fluorinated monoclinic HfO2(-111), with 18.3 F per nm², Cl atom (bonded to Si, and to Hf of the surface) of intact adsorbed SiMe3Cl, coverage 0.76 per nm²
functional: r²SCAN ΔSCF on r²SCAN+rVV10 geometries
remark: not checked against measurements; the surface is metastable, as it has a lower form; a bond of the surface opens
core-level Cl 2p3/2 binding-energy shift (relative to Cl bonded to Si in gaseous SiMe3Cl): 1.48 eV
initial-state part of the Cl 2p3/2 shift (relative to Cl bonded to Si in gaseous SiMe3Cl): 2.89 eV
final-state (screening) part of the Cl 2p3/2 shift (relative to Cl bonded to Si in gaseous SiMe3Cl): -1.41 eV

dried amorphous SiO2, with strained, exposed Si and 1.4 free OH per nm², Cl atom (bonded to B; one of 3 alike) of intact adsorbed BCl3, coverage 0.69 per nm²
functional: r²SCAN ΔSCF on r²SCAN+rVV10 geometries
remark: not checked against measurements; one small patch, and a learned potential made the glass; the surface is metastable, as it has a lower form; at best metastable, as a reacted form is lower
core-level Cl 2p3/2 binding-energy shift (relative to Cl bonded to B in gaseous BCl3): -2.11 eV
initial-state part of the Cl 2p3/2 shift (relative to Cl bonded to B in gaseous BCl3): -1.16 eV
final-state (screening) part of the Cl 2p3/2 shift (relative to Cl bonded to B in gaseous BCl3): -0.95 eV

a-Al2O3 (7.2 F/nm²), Cl atom (bonded to Si, and to Al of the surface) of intact adsorbed SiMe3Cl, areal coverage of 0.90 per square nanometer
functional: PBEsol ΔSCF on r²SCAN+rVV10 geometries
remark: not checked against measurements; one small patch, and a learned potential made the glass; the surface is metastable, as it has a lower form
core-level Cl 2p3/2 binding-energy shift (relative to Cl bonded to Si in gaseous SiMe3Cl): 1.10 eV

bare Ru(0001), Cl atom (bonded to 3 Ru of the surface) of reacted AlCl3 (split into AlCl2 (on Ru) and Cl (on Ru)), coverage 0.99 per nm²
functional: PBEsol ΔSCF on r²SCAN+rVV10 geometries
remark: not checked against measurements; other products may be lower
core-level Cl 2p3/2 binding-energy shift (relative to Cl bonded to Al in gaseous AlCl3, after adding the adsorbate-free surface's work function): -2.34 eV

clean (111) surface of iridium, Cl atom (bonded to Al, and to Ir of the surface) of intact adsorbed AlMe2Cl, areal coverage of 0.98 per square nanometer
functional: RPBE ΔSCF on r²SCAN+rVV10 geometries
remark: not checked against measurements; partly dissociated, with a bond stretched by over 18%
core-level Cl 2p3/2 binding-energy shift (relative to Cl bonded to Al in gaseous AlMe2Cl, after adding the adsorbate-free surface's work function): -1.41 eV

Mo(110) surface with a 1/2 ML (2×1) oxygen overlayer in threefold sites, Cl atom (bonded to 3 Mo of the surface) of the adsorbed product of the step HfCl4 → HfCl3* + Cl*, areal coverage of 0.89 per square nanometer
functional: PBEsol ΔSCF on r²SCAN+rVV10 geometries
remark: not checked against measurements; the product may have lower forms
core-level Cl 2p3/2 binding-energy shift (relative to Cl bonded to Hf in gaseous HfCl4, after adding the adsorbate-free surface's work function): -1.92 eV

clean Si(100)-p(2×2) with buckled dimers, Cl atom (bonded to Si, and to Si of the surface) of intact adsorbed SiMe3Cl, areal coverage of 0.85 per square nanometer
functional: r²SCAN ΔSCF on r²SCAN+rVV10 geometries
remark: not checked against measurements; at best metastable, as a reacted form is lower
core-level Cl 2p3/2 binding-energy shift (relative to Cl bonded to Si in gaseous SiMe3Cl): 0.18 eV
initial-state part of the Cl 2p3/2 shift (relative to Cl bonded to Si in gaseous SiMe3Cl): 2.44 eV
final-state (screening) part of the Cl 2p3/2 shift (relative to Cl bonded to Si in gaseous SiMe3Cl): -2.26 eV